Within PBEsol on rescaled r2SCAN geometries (VASP), Pb on Si's site at the double Shockley stacking fault (6,2) on (0001) in SiC (space group P63mc) (4H polytype, Zhdanov numbers counted towards the Si face, charge 0, relative to its hexagonal site in the bulk) (remark: not checked against measurements) is found to have a relative energy of the site in a cubic-stacked layer 0.9 Å from the fault centre towards the anion-terminated face of 0.038 eV and an E_site at d = 1.6 Å from the fault center (cation-face side, cubic layer) of 0.037 eV.